First-principles data

## amorphous InGaZnO_x (In/Ga/Zn molar ratio 3/1/2), O atom (bonded to 1 In, 1 Ga and 2 Zn at 1.88 to 2.32 Å), no defects, quench #4
HSE06 on r2SCAN geometries results
remark: such values missed their lab check; a learned potential made the glass
quadrupole coupling C_Q of ¹⁷O: -2.52 MHz

## a-InGaZnO₄ model prepared by cooling at 3 K/ps, O atom (bonded to 1 In and 2 Ga; 2.37 Å from the defect) at an O vacancy holding one H (charge -1; as H on metal; the missing O was bonded to 2 In, 1 Ga and 1 Zn; nearest metals Zn at 1.7 Å, Ga at 1.7 Å, In at 2.0 Å, In at 2.3 Å and Zn at 3.2 Å)
HSE06 on r2SCAN geometries results
remark: such values missed their lab check; a learned potential made the glass; it may ionize in a larger cell; metals trap two of the electrons, and in HSE06 such forms are almost never as stable as charge +1
quadrupole coupling C_Q of ¹⁷O: 3.98 MHz

## amorphous InGaZnO_x (In/Ga/Zn molar ratio 2/1/2), O atom (bonded to 2 In and 2 Ga; to 1 In, 2 Ga and 1 Zn without the defect; 3.84 Å from the defect) at interstitial H (charge -1; as a hydroxyl; nearest metals Ga at 2.3 Å, In at 2.4 Å, In at 2.6 Å, Zn at 2.7 Å and In at 2.9 Å)
HSE06 on r2SCAN geometries results
remark: such values missed their lab check; a learned potential made the glass; metals trap two of the electrons, and in HSE06 such forms are almost never as stable as charge +1
quadrupole coupling C_Q of ¹⁷O: -3.22 MHz

## amorphous Ga2O3, O atom (bonded to 3 Ga; 3.98 Å from the defect) at an O vacancy holding two H (charge 0; as two H on metals; the missing O was bonded to 4 Ga; nearest metals Ga at 1.8 Å, Ga at 2.1 Å, Ga at 2.2 Å, Ga at 2.3 Å and Ga at 3.2 Å)
HSE06 on r2SCAN geometries results
remark: such values missed their lab check; a learned potential made the glass
quadrupole coupling C_Q of ¹⁷O: 5.61 MHz

## amorphous In-Zn-O with In:Zn = 1:3, O atom (bonded to 1 In and 3 Zn; 3.36 Å from the defect) at an O vacancy (charge 0; the missing O was bonded to 1 In and 3 Zn; nearest metals Zn at 1.8 Å, Zn at 1.8 Å, Zn at 1.8 Å, In at 2.2 Å and Zn at 3.1 Å)
HSE06 on r2SCAN geometries results
remark: such values missed their lab check; a learned potential made the glass; includes a lasting rearrangement of the glass; the sign means little, as η is near 1
quadrupole coupling C_Q of ¹⁷O: -1.78 MHz

## amorphous InGaZnO_x (In/Ga/Zn molar ratio 5/1/3), O atom (bonded to 3 In at 2.05 to 2.11 Å), no defects, quench #4
r2SCAN with semicore states results
remark: such values missed their lab check; a learned potential made the glass
quadrupole coupling C_Q of ¹⁷O: 5.94 MHz

## amorphous In-Ga-Zn oxide (In:Ga:Zn = 1:1:4), O atom (bonded to 1 In and 2 Zn; 3.82 Å from the defect) at interstitial H (charge -1; as H on metal; nearest metals Zn at 1.7 Å, In at 2.0 Å, Zn at 2.4 Å, Zn at 3.1 Å and Ga at 3.3 Å)
HSE06 on r2SCAN geometries results
remark: such values missed their lab check; a learned potential made the glass; usually not the lowest form at this charge
quadrupole coupling C_Q of ¹⁷O: 4.65 MHz

## amorphous In-Ga-Zn oxide (In:Ga:Zn = 4:2:3), O atom (bonded to 1 In and 2 Ga; 3.56 Å from the defect) at an O vacancy holding one H (charge -1; as H on metal; the missing O was bonded to 3 In; nearest metals In at 1.7 Å, In at 2.1 Å, In at 2.3 Å, Ga at 3.0 Å and Zn at 3.1 Å)
HSE06 on r2SCAN geometries results
remark: such values missed their lab check; a learned potential made the glass; it may ionize in a larger cell; metals trap two of the electrons, and in HSE06 such forms are almost never as stable as charge +1
quadrupole coupling C_Q of ¹⁷O: 5.60 MHz

## amorphous In-Ga-Zn oxide (In:Ga:Zn = 1:1:2), O atom (bonded to 1 In and 3 Zn; 2.99 Å from the defect) at interstitial H (charge -1; as H on metal; nearest metals Zn at 1.7 Å, Zn at 1.7 Å, Zn at 2.7 Å, In at 2.9 Å and Zn at 3.0 Å)
HSE06 on r2SCAN geometries results
remark: such values missed their lab check; a learned potential made the glass; usually not the lowest form at this charge
quadrupole coupling C_Q of ¹⁷O: 2.67 MHz

## amorphous In-Ga oxide (In:Ga = 2:1), O atom (bonded to 3 In and 1 Ga; 2.64 Å from the defect) at an O vacancy holding two H (charge +2; as one H on metal and a hydroxyl; the missing O was bonded to 4 In; nearest metals In at 2.1 Å, In at 2.2 Å, In at 2.3 Å, In at 2.6 Å and In at 3.6 Å)
LAK on r2SCAN geometries results
remark: such values missed their lab check; a learned potential made the glass
quadrupole coupling C_Q of ¹⁷O: 1.76 MHz

## amorphous In₂O₃, O atom (bonded to 3 In at 2.07 to 2.13 Å) (the higher in coupling of 2 such), no defects, quench #2
HSE06 on r2SCAN geometries results
remark: such values missed their lab check; a learned potential made the glass
quadrupole coupling C_Q of ¹⁷O: 6.06 MHz

## amorphous Ga-Zn-O with Ga:Zn = 5:1, O atom (bonded to 3 Ga; to 4 Ga without the defect; 3.97 Å from the defect) at interstitial H (charge +1; as a hydroxyl; nearest metals Ga at 2.3 Å, Ga at 2.4 Å, Zn at 2.4 Å, Ga at 2.7 Å and Ga at 2.8 Å)
r2SCAN results
remark: such values missed their lab check; a learned potential made the glass
quadrupole coupling C_Q of ¹⁷O: 2.91 MHz
field-gradient asymmetry η: 0.69

## amorphous InGaZnO_x (In/Ga/Zn molar ratio 10/1/1), O atom (bonded to 3 In at 2.12 to 2.15 Å), no defects, quench #4
r2SCAN with semicore states results
remark: such values missed their lab check; a learned potential made the glass
quadrupole coupling C_Q of ¹⁷O: 5.19 MHz

## amorphous In-Zn-O with In:Zn = 5:1, O atom (bonded to 3 In; 3.55 Å from the defect) at an O vacancy holding two H (charge +2; as one H on metal and a hydroxyl; the missing O was bonded to 4 In and 1 Zn; nearest metals Zn at 2.0 Å, In at 2.3 Å, In at 2.6 Å, In at 2.7 Å and In at 2.8 Å)
LAK on r2SCAN geometries results
remark: such values missed their lab check; a learned potential made the glass
quadrupole coupling C_Q of ¹⁷O: 5.23 MHz

## amorphous Ga-Zn-O with Ga:Zn = 1:5, O atom (bonded to 1 Ga and 2 Zn; 3.02 Å from the defect) at an O vacancy holding one H (charge -1; as H on metal; the missing O was bonded to 4 Zn; nearest metals Zn at 1.4 Å, Zn at 1.6 Å, Zn at 1.8 Å, Zn at 2.2 Å and Zn at 3.6 Å)
LAK on r2SCAN geometries results
remark: such values missed their lab check; a learned potential made the glass; metals trap two of the electrons, and in HSE06 such forms are almost never as stable as charge +1; the sign means little, as η is near 1
quadrupole coupling C_Q of ¹⁷O: -3.19 MHz

## amorphous In-Ga-O with In:Ga = 3:1, O atom (bonded to 4 In; to 3 In without the defect; 3.94 Å from the defect) at an O vacancy holding one H (charge +1; as H on metal; the missing O was bonded to 4 In; nearest metals In at 2.1 Å, In at 2.2 Å, In at 2.3 Å, In at 3.0 Å and Ga at 3.3 Å)
LAK on r2SCAN geometries results
remark: such values missed their lab check; a learned potential made the glass
quadrupole coupling C_Q of ¹⁷O: 3.03 MHz